Simulation summary

| formula | symmetry | case | experimental value | functional | result |
|---|---|---|---|---|---|
| trigonal ordered Ge0.2Si0.8C | #156 | - | - | GFN1-xTB (tight binding) | volume per atom 11 Å^3/atom |
| trigonal GeBi4Te7 | #164 | - | band gap 0.22 eV (0 K) | GW (G₀W₀@PBE) | calculated energy gap 0.6 eV |
| PdAuAg2 | Pmm2 | -1% biaxial strain in the (001) plane | - | GGA-PBEsol | calculated energy gap 0.0 eV |
| tetragonal CrCuCs4F8 | #140 | - | - | PBE+U | magnetization M 0.3 μB/atom |